First-principles data

1. MoSi6W2 (C222, No. 21), (100)-plane biaxial strain: -0.8%: r²SCAN longest Mo–neighbour distance in the first coordination sphere 2.654 Å, (100) out-of-plane strain 0.395 %